{"formula": "BaLuHO2", "sg": "Imma", "xc": "HSEsol", "magnetic moment per atom [μB/atom]": 0.00}
{"formula": "MgAl2SnP4", "sg": "I-4", "xc": "r²SCAN", "density [g/cm3]": 2.95, "E_compound − E_competing phases [meV/atom]": 13, "cohesion energy [eV per atom]": 3.78}